tetragonal Fe-Pt-Co compound Fe6PtCo (space group P4/mmm, no. 123), -3% isotropic strain within the (110) plane | DFT-PBEsol | density of states within about 0.2 eV of the Fermi level 0.709 states/eV per atom | spin polarisation near the Fermi level -37.87 % | largest spin moment on one atom 2.649 μB | mean in-plane stress, positive in tension -6.725 GPa
tetragonal LuNi2Si2 (lutetium nickel silicide) (space group I4/mmm, no. 139) | WC | density of states within about 0.2 eV of the Fermi level 0.594 states/eV per atom
triclinic AgSnF6 (silver tin fluoride) (space group P-1, no. 2), +3% isotropic strain within the (001) plane | DFT (LDA) | density of states within about 0.2 eV of the Fermi level 0.654 states/eV per atom | energy relative to the unstrained cell 1.039 meV/atom | mean in-plane stress, positive in tension 0.788 GPa
cubic Pt-Mn-Ga compound Pt2MnGa (space group Fm-3m, no. 225), with the lattice vectors of Co2MnGa | DFT-PBEsol | density of states within about 0.2 eV of the Fermi level 0.641 states/eV per atom | mean Fermi velocity 4.236 10⁵ m/s | spin polarisation near the Fermi level -39.17 % | elastic constant C11 414.2 GPa | elastic constant C12 682.0 GPa | elastic constant C44 236.1 GPa